Simulation summary

[rev-vdW-DF2 on r2SCAN+rVV10 geometries] amorphous GeSe, reaction Ge-Se + HF → Ge-F + H-Se of one molecule with one Ge-Se bond, at one 2.37 Å bond picked as typical, with the attacked Ge bonded to 2 Se and 2 Ge, and the leaving Se to 2 Ge at an angle of 107° to the bond (remark: barely checked against measurements; a learned potential made the glass; other bonds change too; probably about 0.2 eV too low, to judge by coupled cluster on molecules): activation energy relative to the molecule's lowest-energy state next to the bond = 0.79 eV
[r2SCAN+rVV10] 2×1-reconstructed Ge(100) with each dimer atom terminated by one H, reaction Ge-H* + SiH2Cl2 → Ge-Cl* + SiH3Cl (ligand's swap with surface hydrogen), surface cell area 1.28 nm² (remark: not checked against measurements): ΔE‡ (from the adsorbed state) = 1.34 eV, transition-state energy relative to the separated reactants = 1.05 eV, Ea,rev (from adsorbed products) = 1.15 eV, overall energy barrier including desorption (largest rise from any state to a later one) = 1.34 eV
[rev-vdW-DF2//r2SCAN+rVV10] α-cristobalite SiO2(101) with a single-silanol surface concentration of 4.9 × 10¹⁴ cm⁻², reaction Al-O-H* + AlMe3 → Al-O-AlMe2* + CH4 (next cycle's ligand exchange; following O-H* + AlMe3 → O-AlMe2* + CH4 and then O-AlMe2* + H2O → O-AlMe(OH)* + CH4 and then O-AlMe(OH)* + H2O → O-Al(OH)2* + CH4; the grafted Al is bonded to one O and one OH of the surface), 1.63 nm² surface cell (remark: r2SCAN+rVV10 missed its lab check on barriers; a barrierless path may exist; the reference surface relaxed to a lower form; the starting fragment isn't quite the equation's): intrinsic activation energy (adsorbed state to transition state) = 0.33 eV, transition-state energy relative to the separated reactants = -1.06 eV, activation barrier for the reverse reaction, starting from the adsorbed products = 0.57 eV
[HSE06-D3(BJ)//r2SCAN+rVV10] InAs(110) (clean surface), etch step HF(g) → F (on 1 In) + H (on 1 As) (HF splitting its H-F bond, starting over In and As), 1.57 nm² supercell (remark: not checked against measurements): barrier height ΔE‡ above the adsorbed pre-reaction complex = 0.56 eV, transition-state energy relative to the separated reactants = 0.06 eV, reverse activation energy = 0.35 eV